Calculated properties

HSE06 gives F substituting for O (next to 1 Cr) in CrIn2SbO8 in Cmmm (1 in 16) a computed gap between filled and empty levels of 1.719 eV, a net spin moment of the cell of 3 μB and a largest spin moment on one atom of 1.739 μB.

r²SCAN+rVV10 gives a neutral Se-on-Pb antisite (site 4 of 6) in Pb6SnSe4Te3 in Cm (42-atom cell) a computed gap between filled and empty levels of 0.109 eV.

PBEsol predicts that a Pt-for-Rh substitution (Pt_Rh) in RhBiSe in P2₁3, #198 (1/8 substitution) has a computed gap between filled and empty levels of 0.000 eV.

HSE06 predicts that a neutral vacant Ag site (Va_Ag) in TaAgS₂ in P6₃/mmc, #194 (calculated in a cell of 32 atoms) has a computed gap between filled and empty levels of 0.000 eV.